DFT results

Calculations on gallium aluminum selenide (GaAl2Se3) (C2/m) with r2SCAN+D4 yield a net magnetic moment μ of 0.00 μB/atom.